Calculated properties

Q: What does PBEsol against the same mixture relaxed again give for orthorhombic Pd₈Ge [Cmmm] (compare: mixture)?
A: The formation energy with respect to competing phases (PBEsol) is 39 meV atom⁻¹.

Task: estimate the PBEsol against the same mixture relaxed again result for cubic Ca₃NdO₄ [Pm3̄m] (compare: mixture).
Answer: formation energy with respect to competing phases (PBEsol) 48 meV atom⁻¹